Formula & Symmetry & Method & Remark & Highest zone-center phonon [cm⁻¹] \\
\hline
CoAgSb$_{6}$ & No. 148 & HSE06 & without LO-TO splitting & 227 \\